At the r2SCAN level, interstitial H in amorphous In-Sn-Zn oxide (In:Sn:Zn = 3:1:2) (charge -1, as a hydroxyl whose O is bonded to In at 2.15 Å, In at 2.16 Å, In at 2.54 Å, with the next O 1.92 Å from H) (remark: a learned potential made the glass; this method's wavenumbers just missed their lab check) shows an O-H stretching frequency in the harmonic approximation of 3354 1/cm, an O–H bond length of 0.984 angstrom and a H Bader charge of 0.61 e.

According to PBEsol + dilute-defect thermodynamics with r2SCAN vibrations, an aluminum-on-zirconium antisite defect (Al_Zr) in ZrAl (Cmcm) (remark: not checked against measurements) has a log₁₀ of the thermal-equilibrium defect concentration per lattice site at 400 °C at exact stoichiometry of -8.4, a log10 c_eq (per lattice site) at 400 °C, Al-rich by 0.2 at.% of -2.7 and a log10 c_eq (per lattice site) at 400 °C, Zr-rich by 0.2 at.% of -14.2.

According to r2SCAN+rVV10, an F atom (bonded to 4 Mg of the surface) of reacted F2 (split into 2 × F (on Mg)) on clean MgO(100) (coverage 0.71 per nm²) (remark: other products may be lower) has a minimum F–Mg bond distance to the substrate of 1.98 angstrom, a largest F(adsorbate)–Mg(surface) bond distance of 2.26 angstrom and a perpendicular height above the outermost heavy atom of the adsorbate-free substrate of -0.2 angstrom.

At the LDA level, B-doped polar orthorhombic ZrO2 (Pca2₁) with B on 6.25% of cation sites and charge-compensating vacancies on 1.56% of O sites (stress-free, one quasi-random Zr30B2O63 cell, single domain, axis 1 the long one and 3 along the polarization as counted from fluorite) (remark: not checked against measurements) shows a piezoelectric tensor component e33 of -0.77 C m⁻², a piezoelectric tensor component e31 of -0.53 C m⁻², a piezoelectric tensor component e32 of -1.23 C m⁻², a piezoelectric tensor component e15 of -0.06 C m⁻² and a piezoelectric tensor component e24 of 0.69 C m⁻².

At the r2SCAN level, an O atom (bonded to 3 In and 1 Ga; 2.61 Å from the defect) at interstitial H (charge -1; as H on metal; nearest metals Ga at 1.7 Å, In at 2.0 Å, In at 2.4 Å, In at 3.2 Å and Ga at 3.4 Å) in low-density amorphous InGaZnO4 (4.75 g/cm³) (remark: not checked against measurements; a learned potential made the glass; usually not the lowest form at this charge; without the cell's charged background, about 0.2 eV higher per unit of positive charge; with the core hole its sign may differ) shows an initial-state contribution to the O 1s binding energy shift from the average over O atoms in the defect-free film of 0.29 eV and a change in the atom's initial-state O 1s binding energy on introducing the defect of -0.62 eV.

At the rev-vdW-DF2 level, Mo(CH3C(CH2)(CH3)N)((CH3)3CN)(N(CH3)2)2 adsorbed on Si-terminated Mo3Si(110) shows a net Bader charge of the adsorbate of -2.22 e, a work function change upon adsorption at one adsorbate per 2.03 nm² of -0.82 eV and a harmonic ν_max of the adsorbate of 3109 1/cm.

At the PBE0-D3(BJ) level, the gas-phase reaction AuCl(vtms) → AuCl + SiMe3(vinyl) (vtms: vinyltrimethylsilane) shows a smallest Au-C interatomic distance to the leaving ligand in the reactant of 2.145 angstrom, a largest Au-C separation between the centre and the leaving ligand in the reactant of 2.154 angstrom, a total Wiberg-Mayer bond order to the leaving ligand of 0.79, an atoms-in-molecules (AIM) charge on the leaving ligand in the reactant of 0.17 e and an electronic dissociation energy to unrelaxed fragments of 240 kJ/mol.

According to a collision-limit estimate on ωB97M-V//PBE0-D3(BJ), the gas-phase reaction GeCpMe3 → GeMe3 + Cp (remark: not checked against measurements) has a log10 of an upper bound on the high-pressure rate constant in s⁻¹ at 200 °C of -10.2, a log10 of an upper bound on the high-pressure rate constant in s⁻¹ at 300 °C of -5.0 and a log10 of an upper bound on the high-pressure rate constant in s⁻¹ at 400 °C of -1.3.

At the r2SCAN + SOC + Boltzmann transport with a constant relaxation time level, filled skutterudite LaOs4P12 (Im-3) (r2SCAN structure) (remark: the same calculation in r2SCAN missed its lab check on Hall coefficients for a constant mean free path) shows an ordinary R_H (295 K, B → 0) of 16.9 ×10⁻¹⁰ m³/C.

According to DD-RSH-CAM, a cadmium dopant on a tungsten site (Cd_W) in 2H-WSe2 (P63/mmc) has a minimum Cd–Se interatomic distance in charge state +1 of 2.68 angstrom, a Δr(Cd) from the lattice site, q = +1 of 0.16 angstrom, a minimum Cd–Se interatomic distance in charge state 0 of 2.68 angstrom, a Δr(Cd) from the lattice site, q = 0 of 0.17 angstrom, a minimum Cd–Se interatomic distance in charge state -1 of 2.67 angstrom and a Δr(Cd) from the lattice site, q = -1 of 0.11 angstrom.

According to rev-vdW-DF2//r2SCAN+rVV10, the etch step (*Si)2(*SiH)GeH + HCl(g) → (*Si)2GeHCl + *SiH2 (HCl breaking the Ge-Si dimer bond) on Si0.5Ge0.5(100)-(2×1), with one H on each dimer atom (at a site where one Ge atom starts bonded to H at 1.54, Si at 2.40, Si at 2.41, Si at 2.44 Å, 1.22 nm² cell) (remark: not checked against measurements; one random arrangement of the alloy) has an adsorption energy before reaction (negative if bound) of -0.15 eV and a ΔE from the separated reactants to the product of -0.59 eV.

At the r2SCAN ΔSCF on r2SCAN+rVV10 geometries level, a Si atom (in Cl3Si; bonded to 3 Cl, and to Ir of the surface) of reacted SiCl4 (split into Cl3Si (on Ir) and Cl (on Ir)) on adsorbate-free Ir(111) (coverage 0.98 per nm²) (remark: its lab check passed, but had no case like this; other products may be lower) shows a BE(Si 2p3/2) relative to the Fermi edge with single-line experimental calibration of 101.37 eV.